We ran DFT (LDA) on the (11-20) surface of Ni3CuAl3 (R3m) (6.7 Å film) and found that its WF is 4.5 eV.
We ran vdW-DF on a (110)-oriented AlRu$_{3}$Nb$_{2}$ surface (P4/mmm) (8.7 Å slab) and found that its WF is 4.2 eV.
When a (010)-oriented BiSn$_{2}$AgNi$_{3}$ surface (Cm) (8.3 Å slab) is calculated with hybrid DFT (HSE06), the WF is 4.4 eV.
We ran DFT (r2SCAN) on the (001) surface of Mo2As3 (P21/m) (8.6 Å film) and found that its WF is 4.9 eV.
When a (110)-oriented CoCrB surface (Fmmm) (5.3 Å slab) is calculated with DFT (r2SCAN) (remark: doubtful), the WF is 4.0 eV.
We ran DFT (PBEsol) on a (101)-oriented SnCa$_{4}$P surface (P4/mmm) (4.1 Å slab) and found that its WF is 2.2 eV.
When the (10-11) surface of Ta5Nb2Co6 (R-3m) (8.4 Å film) is calculated with hybrid DFT (HSE06), the WF is 4.1 eV.
When a (100)-oriented Al$_{4}$Cu$_{2}$Ag surface (I4mm) (5.5 Å slab) is calculated with hybrid DFT (HSE06) (remark: doubtful: the cells may differ in a second way, such as a distortion that only some of them made, so their differences needn't come from the stated change), the WF is 3.9 eV.